| Compound | System | Method | Remark | ΔE‡ for the hop into a neighboring Cu vacancy [eV] |
|---|---|---|---|---|
| Pd_Cu substitutional defect in amorphous Cu50Zr50 | unweighted average over sites | r2SCAN | not checked against measurements; a learned potential made the glass; some hops end in hardly any well; sites were chosen for an easy hop of the host's atom | 0.76 |